Calculated properties

We ran PET-OMAD-S (machine-learned potential) on Ag5 Ga3 (C2/m) and found that its E_f is -0.03 eV atom⁻¹.
When Ga3 Mn2 (P3̄m1) (ε_biax = -3.6% in the (0001) plane, all other strains zero) is calculated with PET-OMat-S (machine-learned potential), the total energy per atom referenced to zero strain is 30.67 meV per atom and the mean in-plane stress (negative in compression) is -9.394 GPa.